Computed values

Calculations on BaIn2 (P4/nmm) (-1.5% uniaxial strain along [110]) with GGA-PBEsol (remark: doubtful) yield a softest optical mode frequency at q = 0 (negative if unstable) of 51.32 1/cm. Calculations on CaCd2Sb2 (P-3m1) with PET-OMat-S (machine-learned potential) yield a softest optical mode frequency at q = 0 (negative if unstable) of 44.74 1/cm.